Compound  Space group  Method  Remark  Energy of mixing from CsLaTe2 and CsLaS2 in the R3m structure [meV/atom]
Cs₃La₃Te₂S₄  P1  r²SCAN+D3(BJ)-ATM  doubtful: it includes the strain energy of another functional's geometry  30.73